| Crystal | Theory | Remark | Shortest Cr-P bond length (center to ligand) [Å] | Longest Cr-P bond length, centre to ligand [Å] | IAO atomic charge at the Cr centre [e] | Atoms-in-molecules (AIM) charge of the central Cr atom [e] |
|---|---|---|---|---|---|---|
| gaseous Cr(PF3)3 | PBE0-D3(BJ) | a ground state's spin is unsure | 2.267 | 2.303 | 0.22 | 0.64 |